First-principles data

α-cristobalite SiO2(101) with 4.9 single silanols per nm², Ga atom (in C2H6Ga; bonded to 2 C, and to 2 O of the surface) of the adsorbed product of the step O-H* + GaMe3 → O-GaMe2* + CH4, coverage 0.61 per nm²; HSE06 ΔSCF on r2SCAN+rVV10 geometries (remark: its lab check passed, but had no case like this; its calibration, in a metal, may not carry over; the product may have lower forms); Ga 2p3/2 core-electron binding energy (CEBE) from the adsorbate-free substrate's vacuum level on a scale anchored to one measured line 1123.00 eV
bare amorphous InGaZnO₄ substrate, surface Ga atom (bonded to 3 O, and to N of the adsorbate; 1.8 Å below the adsorbate-free surface's top heavy atom) beside reacted Ta(NMe2)5 (split into C8H24N4Ta (on Ga and O) and C2H6N (on Ga)), adsorbate coverage of 0.86 per nm²; HSE06 ΔSCF on r2SCAN+rVV10 geometries (remark: its lab check passed, but had no case like this; one small patch, and a learned potential made the glass; its calibration, in a metal, may not carry over; other products may be lower); Ga 2p3/2 core-electron binding energy (CEBE) from the adsorbate-free substrate's vacuum level on a scale anchored to one measured line 1122.83 eV
bare β-Ga2O3(010), surface Ga atom (bonded to 3 O, and to N of the adsorbate; 0.1 Å above the adsorbate-free surface's top heavy atom) beside the adsorbed product of the step SiMe3(NMe2) → SiMe3* + NMe2*, coverage 0.73 per nm²; r2SCAN ΔSCF on r2SCAN+rVV10 geometries (remark: its lab check passed, but had no case like this; the surface is metastable, as it has a lower form; its calibration, in a metal, may not carry over; the product may have lower forms); Ga 2p3/2 core-electron binding energy (CEBE) from the adsorbate-free substrate's vacuum level on a scale anchored to one measured line 1123.68 eV
clean Ir(111), Ga atom (in CH3Ga; bonded to C, and to 3 Ir of the surface) of reacted GaMe3 (split into CH3Ga (on Ir) and 2 × CH3 (on Ir)), adsorbate coverage of 0.98 per nm²; r2SCAN ΔSCF on r2SCAN+rVV10 geometries (remark: its lab check passed, but had no case like this; its calibration, in a metal, may not carry over; other products may be lower); Ga 2p3/2 core-level binding energy relative to EF (calibrated against one experimental peak) 1116.11 eV
bare, unpassivated (101̄0) AlN, Ga atom (bonded to 3 C, and to N of the surface) of intact adsorbed GaMe3, adsorbate coverage of 1.08 per nm²; HSE06 ΔSCF on r2SCAN+rVV10 geometries (remark: its lab check passed, but had no case like this; partly dissociated, with a bond stretched by over 18%; its calibration, in a metal, may not carry over; at best metastable, as a reacted form is lower); Ga 2p3/2 core-electron binding energy (CEBE) from the adsorbate-free substrate's vacuum level on a scale anchored to one measured line 1121.89 eV
clean Ru(0001), Ga atom (bonded to 3 C, and to 3 Ru of the surface) of intact adsorbed GaEt3, adsorbate coverage of 0.99 per nm²; r2SCAN ΔSCF on r2SCAN+rVV10 geometries (remark: its lab check passed, but had no case like this; its calibration, in a metal, may not carry over; at best metastable, as a reacted form is lower); Ga 2p3/2 core-level binding energy relative to EF (calibrated against one experimental peak) 1115.99 eV
bare, unpassivated (101̄0) GaN, surface Ga atom (bonded to 3 N, and to N of the adsorbate; level with the adsorbate-free surface's top heavy atom; Ga-N 1.87 to 1.98 Å, Ga-adsorbate N 2.04 Å; one of 2 alike) beside the adsorbed product of the step Hf(NMe2)4 → Hf(NMe2)3* + NMe2*, adsorbate coverage of 1.01 per nm²; r2SCAN ΔSCF on r2SCAN+rVV10 geometries (remark: its lab check passed, but had no case like this; its calibration, in a metal, may not carry over; the product may have lower forms); Ga 2p3/2 core-electron binding energy (CEBE) from the adsorbate-free substrate's vacuum level on a scale anchored to one measured line 1121.65 eV
clean (001)-oriented C54 TiSi₂ surface, Ga atom (in C4H10Ga; bonded to 2 C, and to 2 Si and 2 Ti of the surface) of reacted GaEt3 (split into C4H10Ga (on Si and Ti) and C2H5 (on Si and Ti)), adsorbate coverage of 0.64 per nm²; PBEsol ΔSCF on r2SCAN+rVV10 geometries (remark: its lab check passed, but had no case like this; the thin slab distorts; the surface is metastable, as it has a lower form; its calibration, in a metal, may not carry over; other products may be lower); Ga 2p3/2 core-level binding energy relative to EF (calibrated against one experimental peak) 1116.53 eV
a-Al₂O₃ (7.2 F/nm²), Ga atom (in C2H6Ga; bonded to 2 C, and to F of the surface) of reacted GaMe3 (split into C2H6Ga (on F) and CH3 (on Al)), adsorbate coverage of 0.90 per nm²; PBEsol ΔSCF on r2SCAN+rVV10 geometries (remark: its lab check passed, but had no case like this; one small patch, and a learned potential made the glass; the surface is metastable, as it has a lower form; its calibration, in a metal, may not carry over; other products may be lower); Ga 2p3/2 core-electron binding energy (CEBE) from the adsorbate-free substrate's vacuum level on a scale anchored to one measured line 1125.31 eV
bare, unpassivated (110) GaAs, surface Ga atom (bonded to 3 As, and to Cl of the adsorbate; 0.3 Å below the adsorbate-free surface's top heavy atom) beside the adsorbed product of the step MoO2Cl2 → MoO2Cl* + Cl*, adsorbate coverage of 0.74 per nm²; PBEsol ΔSCF on r2SCAN+rVV10 geometries (remark: its lab check passed, but had no case like this; its calibration, in a metal, may not carry over; the product may have lower forms); Ga 2p3/2 core-electron binding energy (CEBE) from the adsorbate-free substrate's vacuum level on a scale anchored to one measured line 1121.86 eV
gaseous gallium monochloride (GaCl), Ga atom (bonded to Cl), one molecule in free space; r2SCAN ΔSCF on r2SCAN+rVV10 geometries (remark: its lab check passed, but lacked some of these elements; its calibration, in a metal, may not carry over); Ga 2p3/2 binding energy (referenced to the vacuum level, calibrated to one measured line) 1125.40 eV
clean Mo(110), Ga atom (in C4H10Ga; bonded to 2 C, and to 4 Mo of the surface) of reacted GaEt3 (split into C4H10Ga (on Mo) and C2H5 (on Mo)), adsorbate coverage of 0.89 per nm²; r2SCAN ΔSCF on r2SCAN+rVV10 geometries (remark: its lab check passed, but had no case like this; its calibration, in a metal, may not carry over; other products may be lower); Ga 2p3/2 core-level binding energy relative to EF (calibrated against one experimental peak) 1115.99 eV
clean Rh(111), Ga atom (in CH3Ga; bonded to C, and to 3 Rh of the surface) of reacted GaMe3 (split into CH3Ga (on Rh) and 2 × CH3 (on Rh)), adsorbate coverage of 1.01 per nm²; RPBE ΔSCF on r2SCAN+rVV10 geometries (remark: its lab check passed, but had no case like this; its calibration, in a metal, may not carry over; other products may be lower); Ga 2p3/2 core-level binding energy relative to EF (calibrated against one experimental peak) 1116.12 eV
bare Si(100) in the p(2×2) buckled-dimer reconstruction, Ga atom (bonded to 3 C, and to Si of the surface) of intact adsorbed GaMe3, adsorbate coverage of 0.85 per nm²; PBEsol ΔSCF on r2SCAN+rVV10 geometries (remark: its lab check passed, but had no case like this; its calibration, in a metal, may not carry over; at best metastable, as a reacted form is lower); Ga 2p3/2 core-electron binding energy (CEBE) from the adsorbate-free substrate's vacuum level on a scale anchored to one measured line 1120.10 eV